We ran HSE12 on a (100)-oriented film of NiSr2O3Cl (~8 Å thick, outermost Ni replaced by Mn) and found that its max. atomic spin moment m_s is 3.058 Bohr magnetons.

When AlCo2Si (No. 123) is calculated with r2SCAN, the elastic Debye temperature θ_D is 630.1 K.

We ran LDA on a neutral Ge monovacancy (site 1 of 4) in GeSiC (No. 1) (48 atoms per supercell) and found that its average DOS within approximately ±0.4 eV of the Fermi level is 0.141 states/eV per atom.

We ran HSE06 on Al incorporated on the Sn sublattice (site 2 of 2) in Sn3Si5 (No. 115) (site fraction 1/12) and found that its calculated largest gap near E_F is 0.632 eV and its calculated energy gap between occupied and unoccupied states is 0.000 eV.

We ran r2SCAN on Ru incorporated on the Si sublattice in orthorhombic SiS2 (No. 72) (site fraction 1/16) and found that its net spin magnetization integrated over the cell is 2 Bohr magnetons and its max. atomic spin moment m_s is 1.092 Bohr magnetons.

When the (010) surface plane of Au2KRb (No. 38) (thickness t = 7.0 Å) is calculated with PBEsol (remark: doubtful: the cells may differ in a second way, such as a distortion that only some of them made, so their differences needn't come from the stated change), the workfunction is 2.76 eV.

We ran PBEsol on a neutral La monovacancy in Pt2Ir2La2P3 (No. 119) (pure-element reservoirs, 36-atom supercell) (remark: doubtful: it relaxed to a cell whose proportions differ from the given one's by over 8%) and found that its formation energy E_f is 4.64 eV.

When P incorporated on the Ti sublattice in cubic TiS2 (site fraction 1/16) is calculated with PET-OMAD-S+D3(BJ) (machine-learned potential), the substitution energy is 3.65 eV.

When neutral In on the As site (site 3 of 3) in GaInAsSb (No. 25) (24 atoms per supercell) is calculated with HSE06 (remark: doubtful), the net spin magnetization integrated over the cell is 0.500 Bohr magnetons and the max. atomic spin moment m_s is 0.093 Bohr magnetons.

We ran r2SCAN on Si substituting for Al in MgSc2Ru4Al (P4/mmm) (1 in 4) and found that its substitution energy is -0.45 eV.

We ran HSE06 on the (100) surface of In2Ga3AsSb4 (Imm2) (8.7 Å film) and found that its electron affinity (EA) is 3.72 eV.

When Ge incorporated on the Al sublattice (4-fold site) in θ-Al2O3 (site fraction 1/24) is calculated with PBEsol, the lattice parameter a is 11.83 angstrom, the b is 2.920 angstrom, the c-axis lattice parameter is 5.694 angstrom, the doped-site bond distance d_avg, averaged over the 4 nearest neighbours is 1.886 angstrom and the relative variation of the volume per atom is 1.057 %.

When Pb substituting for In (site 2 of 4) in In4Ga2AsSb5 (P3m1) (1 in 12) is calculated with MACE-MPA-0 (machine-learned potential), the substitution energy is 0.73 eV.

We ran BLYP on GaPt2Y (No. 194) and found that its average DOS within approximately ±0.2 eV of the Fermi level is 0.479 states/eV per atom.

When a neutral Te vacancy (site 2 of 2) in Mg2Cd2SeTe3 (Pmm2) (32-atom cell, from the pure elements) is calculated with MACE-MPA-0 (machine-learned potential), the formation energy E_f is 2.78 eV.

When Cu3TlSe2 (No. 12) is calculated with PBEsol, the enthalpy of formation is -0.17 eV atom⁻¹.